RPBE//r2SCAN+rVV10 run on bare W(110), reaction Ti(NMe2)4 → C8H23N4Ti* + H* (by C-H scission; Ti(NMe2)4 = tetrakis(dimethylamido)titanium), 1.13 nm² cell (remark: r2SCAN+rVV10 missed its lab check on barriers) finished: activation barrier relative to the adsorbed state = 0.39 eV, apparent activation energy relative to the separated reactants = 0.29 eV